| formula | space group | case | theory | remark | result | experiment |
|---|---|---|---|---|---|---|
| Zr<sub>3</sub>NbAl<sub>2</sub>C<sub>2</sub> | #156 | - | LAK | - | density of states within about 0.2 eV of the Fermi energy 0.357 states/eV per atom | - |
| Cu<sub>3</sub>Sn | #194 | +2.4% biaxial (11-20) strain at constant perpendicular cell length | r2SCAN | doubtful | density of states within about 0.2 eV of the Fermi energy 0.284 states/eV per atom | - |
| PdPtNi<sub>4</sub>B<sub>2</sub> | #38 | ε<sub>biax</sub> = +0.8% in the (001) plane | WC | - | density of states within about 0.2 eV of the Fermi energy 0.672 states/eV per atom | - |
| Hf<sub>2</sub>ZrN<sub>2</sub> | #160 | at 5 GPa | PBEsol | - | density of states within about 0.2 eV of the Fermi energy 0.436 states/eV per atom | - |
| Zn<sub>2</sub>InSb<sub>2</sub> | #139 | - | sX-LDA | - | density of states within about 0.2 eV of the Fermi energy 0.277 states/eV per atom | - |
| MnPd<sub>5</sub>Si | #123 | ε<sub>biax</sub> = +1.2% in the (001) plane | TPSS | - | density of states within about 0.2 eV of the Fermi energy 0.341 states/eV per atom; spin polarization near the Fermi level 14.52 %; maximum local spin moment 3.943 μ_B; strain energy per atom 3.070 meV per atom; direction-averaged in-plane stress σ<sub>ip</sub> (positive for tension) 2.700 GPa | - |
| FePd<sub>2</sub>Ni | #10 | - | r2SCAN+SOC | - | density of states within about 0.2 eV of the Fermi energy 0.737 states/eV per atom; maximum local spin moment 3.280 μ_B; largest magnitude of the atomic orbital moment μ<sub>L</sub> 0.053 μ_B | - |
| In3BN2P2 | P3m1 | -3.6% biaxial strain in the (0001) plane, other dimensions held | LDA | - | density of states within about 0.2 eV of the Fermi energy 0.119 states/eV per atom | - |
| β-W-type Nb<sub>3</sub>In | - | ε<sub>biax</sub> = +2% in the (001) plane | r2SCAN | - | density of states within about 0.2 eV of the Fermi energy 1.427 states/eV per atom; strain energy per atom 9.765 meV per atom; direction-averaged in-plane stress σ<sub>ip</sub> (positive for tension) 4.375 GPa | - |
| Hf3TaBi2As2 | P3m1 | - | WC | - | density of states within about 0.2 eV of the Fermi energy 0.379 states/eV per atom | - |
| Pd<sub>2</sub>Au<sub>2</sub>Al | #139 | - | HSE03 | - | density of states within about 0.2 eV of the Fermi energy 0.270 states/eV per atom | - |
| UGeSe | #139 | uniaxial strain ∥ [001]: +1.5% | r2SCAN | - | density of states within about 0.2 eV of the Fermi energy 1.365 states/eV per atom; spin polarization near the Fermi level 86.25 %; maximum local spin moment 2.089 μ_B | unstrained UGeSe (UGeTe type, I4/mmm): ordered moment 0.3 μB (for U) |
| ordered Hf<sub>0.5</sub>Zr<sub>0.5</sub> | #187 | +3% biaxial (0001) strain at constant perpendicular cell length | rSCAN | - | density of states within about 0.2 eV of the Fermi energy 0.787 states/eV per atom; average Fermi velocity 3.825 10⁵ m/s; strain energy per atom 28.88 meV per atom; direction-averaged in-plane stress σ<sub>ip</sub> (positive for tension) 6.492 GPa | - |
| RhCo<sub>3</sub> | #187 | uniaxial strain ∥ [0001]: -1% | LDA | - | density of states within about 0.2 eV of the Fermi energy 1.351 states/eV per atom; average Fermi velocity 2.512 10⁵ m/s; spin polarization near the Fermi level 1.20 %; maximum local spin moment 1.623 μ_B | - |
| Ba<sub>2</sub>Au<sub>4</sub>Zn<sub>3</sub>Ga | #115 | - | LDA | - | density of states within about 0.2 eV of the Fermi energy 0.448 states/eV per atom | - |
| InSc2BSb4 | P-4m2 | - | r2SCAN | - | density of states within about 0.2 eV of the Fermi energy 0.150 states/eV per atom | - |